First-principles data

At the r2SCAN level, an O atom (bonded to 1 Ga and 3 Zn; 3.29 Å from the defect) at interstitial H (charge -1; as H on metal; nearest metals Zn at 1.7 Å, In at 1.9 Å, Zn at 2.7 Å, In at 2.9 Å and Ga at 3.3 Å) in InGaZnO4 with an amorphous structure (remark: such values missed their lab check; a learned potential made the glass; usually not the lowest form at this charge; includes a lasting rearrangement of the glass) shows a ¹⁷O quadrupolar coupling constant C_Q of -3.51 MHz and an electric-field-gradient (EFG) asymmetry η of 0.76.
At the r²SCAN+rVV10 level, the band of the Hf-N stretch of N bonded to two C and Hf (mixed with the rock of CH3 bonded to N; the 2nd highest in wavenumber of 3 such; one mode per cell) at the reacting site after the step O-H* + Hf(NEtMe)4 → O-Hf(NEtMe)3* + HNEtMe on alpha-cristobalite SiO2 (101) surface carrying 4.9 × 10¹⁴ single silanols/cm² (A_cell = 1.6 nm²) (remark: such values missed their lab check in r2SCAN+rVV10; the product may have lower forms) shows a harm. freq. of 519 1/cm and a harmonic vibrational frequency upon H-to-D isotopic substitution of 466 1/cm.
At the B2GP-PLYP-D3(BJ)//ωB97X-D3(BJ) level, the gas-phase dissociation AlHCl → AlH + Cl (remark: not checked against measurements) shows a bond cleavage energy at 0 K of 3.66 eV.
At the rev-vdW-DF2 on r²SCAN+rVV10 geometries level, the reaction Si-C + NH3 → Si-NH2 + H-C of one molecule with one Si-C bond in a-SiCN:H with 21 at.% H (modeled as Si46N32C26H28) (for one representative 1.88 Å Si–C bond, attacked Si coordinated by 2 N and 2 C, leaving C by 1 H and 3 Si, at 109°, 114° and 116° to the breaking bond) (remark: the same calculation in r2SCAN+rVV10 missed its lab check on reaction energies; the glass is a bond-switching model; this glass's gap and easiest reactions may be those of defects) shows an energy of the product minus that of the free molecule plus the empty glass of 0.28 eV.
At the r²SCAN molecular dynamics level, one impact of a neutral 8 eV He atom on clean W(100) surface (θ = 0° from the surface normal, impact parameter b = 1.45 Å (W, top layer) and 1.35 Å (W, depth 1.5 Å), T_slab = 0 K, depth = 0 at the topmost host atom, negative above) (remark: one trajectory, not a mean) shows an Ek(slab) after 152.8 fs of 1.77 eV.
At the LAK + Boltzmann transport with a constant mean free path level, RhSi (Pnma) (r2SCAN structure, axes b < a < c) (remark: not checked against measurements) shows a transverse orbital magnetoresistance ratio averaged over three axes for field times mean free path of 100 T nm of 2.7 %, a transverse orbital magnetoresistance ratio averaged over three axes for field times mean free path of 1000 T nm of 72 %, a longitudinal orbital magnetoresistance Δρ/ρ at Bℓ = 100 T nm, averaged over three axes of 1.3 % and a longitudinal orbital magnetoresistance Δρ/ρ at Bℓ = 1000 T nm, averaged over three axes of 30 %.
According to r²SCAN+rVV10//rev-vdW-DF2, an adlayer of OH on Si-terminated C54-TiSi2(111) (1.36 nm² cell) (remark: not checked against measurements; the surface itself rearranges; may be far too high, as forms that rebuild the surface were set aside) has an average formation energy per adsorbate at a coverage of 8.8 nm⁻², relative to gas-phase H2O and H2 of -1.20 eV, an average formation energy per adsorbate at a coverage of 11.0 nm⁻², relative to gas-phase H2O and H2 of -1.17 eV and an average formation energy per adsorbate at a coverage of 13.2 nm⁻², relative to gas-phase H2O and H2 of -1.16 eV.
According to rev-vdW-DF2, the reaction Al(acac)* → Al* + acac* on Ru(10-15) (acac: acetylacetonate) (remark: the barrier may be too low, as DFT didn't follow the whole path) has an Al-O bond length in the transition state (breaking bond) of 2.85 Å, an abs(ν_imag) at the TS, rigid slab of 78 1/cm, a transition-state net Bader charge of the adsorbate of 0.34 e and a ZPE(TS) − ZPE(reactant state) of 0.00 eV.
According to r²SCAN+rVV10, SiCl4 adsorbed on an amorphous Si3N4 surface carrying 4.3 F and 4.3 NH per nm² (non-dissociative adsorption, θ = 0.86 nm⁻²) (remark: one small patch, and a learned potential made the glass; the surface is metastable, as it has a lower form) has a Q_Bader(adsorbate), net of 0.02 e and a vacuum-level change caused by the adsorbate of -0.08 eV.
At the PBEsol on r²SCAN geometries level, an Ag_Ni center in NiSi (Pnma, #62) (chemical potentials bounded by the elemental phases or spontaneous vacancy formation, competing compounds not considered) (remark: not checked against measurements) shows an E_sol(Ag), Ni-rich, μ_Ag = E_bulk(Ag) of 2.43 eV and an E_sol(Ag), Si-rich, μ_Ag = E_bulk(Ag) of 1.25 eV.
At the HSE06 (partly with r²SCAN force constants) + T-matrix and Boltzmann transport level, a Sb_Ga center in β-Ga2O3 (C2/m, #12) (Ga_oct site, charge state +2, n_def = 1 × 10²⁰ cm⁻³, scattering by free carriers not included, isotropic average) (remark: the same calculation in r2SCAN missed its lab check on dopants that give free carriers; the defect's scattering is probably a little low) shows a κL (300 K, defect IFC perturbation only) of 15.1 W/m·K.
According to r²SCAN+rVV10, a free-standing (011) film of 8 cation layers cut from polar orthorhombic (Pca21) HfO2 (polar axis c, 1×2 cell, with 1 × (F⁻ added on the positive face and O replaced by F on the negative face) per 74 Å² cell) (remark: not checked against measurements; includes the effect of the field from its faces' net charge) has an excess normal force per unit width per face along the 5.22 Å cell edge (positive in tension) of -0.96 N/m, an excess stress per surface transverse to the 5.22 Å cell edge (positive values tensile) of 3.15 N/m and a magnitude of the excess stress σxy per face (x along the 5.22 Å cell edge) of 1.32 N/m.
According to r2SCAN, interstitial tungsten diffusion in theta-Al2O3 (path: the lowest for long-range travel along one line, charge +2) (remark: a rival form or path lies close; not checked against measurements) has a pressure derivative of the migration barrier, dE_m/dP of -2.3 Å^3.
At the r²SCAN+rVV10 level, Rh(111) with a top layer of composition Rh0.75Mo0.25 (remark: the slab's magnetism may be an artefact; the added element's arrangement is assumed) shows a vacuum work function of 5.24 eV.
According to rev-vdW-DF2, SiF2I_ads → SiF2_ads + I_ads on silicon-terminated tetragonal MoSi2(112) (remark: not checked against measurements) has a reaction energy for separately adsorbed reactants and products of -0.29 eV.
According to rev-vdW-DF2, the surface step AlH3Br* + TaBr4* → TaHBr4* + AlH2Br* on the aluminum-terminated (110) face of Al3Ta has an Al-H bond length in the transition state (breaking bond) of 2.25 Å, a H–Ta distance in the transition state, forming bond of 3.02 Å, an abs(ν_imag) at the TS, rigid slab of 245 1/cm, a transition-state net Bader charge of the adsorbate of -2.98 e and a ZPE(TS) − ZPE(reactant state) of -0.04 eV.